At the G0W0 with spin-orbit coupling level, TaS2Cl2 (space group C2/m) shows a computed band gap of 3.0 eV.
According to DFT-r2SCAN, the (100) surface plane of SrLaGaO4 (space group Cmcm) has a specific surface energy of 1.1 J/m^2.
At the DFT-r2SCAN level, the (130) surface plane of Ca8As2S5 (space group Cmc21) shows an ionization potential of 3.7 eV.
According to r2SCAN+rVV10, NaHf4AlSb2N2 (space group P63/mmc) has a formation energy of -1.0 eV per atom.
At the DFT-r2SCAN level, Li3YPt2In2 (space group R3m) shows a compression modulus of 79 GPa.
At the r2SCAN+U level, Cu2V2O7 (space group P-1) shows a shear modulus of 40 GPa and a Young's modulus of elasticity of 103 GPa.
At the r2SCAN+rVV10 level, Ag2CdGeS4 (space group Pmn21) shows an average volume per atom of 23 A^3/atom.
At the DFT-r2SCAN level, the (112) surface plane of PbGe7O16 (space group P1) (remark: may be polar) shows a specific surface energy of 0.9 J/m^2.
At the DFT-r2SCAN level, the (101) surface of CuZn2GaTe4 (space group I-42m) shows a specific surface energy of 0.4 J/m^2.
According to DFT-r2SCAN, the (100) surface plane of CaMgSnSiP4 (space group Pc) has a specific surface energy of 0.7 J/m^2.
At the DFT-r2SCAN level, the (011) surface plane of NbV2O6 (space group Pmn21) shows a specific surface energy of 0.8 J/m^2.
At the r2SCAN+rVV10, against HSE06's band edges level, a H interstitial (H_i) in In7AsP6 (space group Cmc21) shows a donor level below the CBM of 0.25 eV, an acceptor ionization energy ΔEA from the valence band edge of 1.07 eV, a deepest defect transition level, from the nearer of the VBM and CBM of 0.25 eV and a ΔE_form(H_i, q = +1) at the VBM of 0.99 eV.
According to DFT-HSE06, Na3Li8CuAl12O24 (space group R-3m) has a computed direct gap Eg^dir of 4.16 eV, a mass per unit volume of 3.65 g/cm^3 and a decomposition energy ΔEd (compound minus competing phases) of 15 meV per atom.
According to r2SCAN+rVV10, Rb2HgCd2Te4 (space group Ibam) has a mass per unit volume of 5.65 g/cm^3, a decomposition energy ΔEd (compound minus competing phases) of 14 meV per atom and an atomisation energy per atom of 2.41 eV per atom.
According to DFT-r2SCAN, TaRhTe2 (space group P2/c) has a formation energy of -0.4 eV per atom.
According to r2SCAN+rVV10, Pb3Bi4Te6 (space group R-3m) has a mass per unit volume of 8.23 g/cm^3, a decomposition energy ΔEd (compound minus competing phases) of 8 meV per atom, an atomisation energy per atom of 2.98 eV per atom and a density of states at the Fermi energy of 0.02 per eV per atom.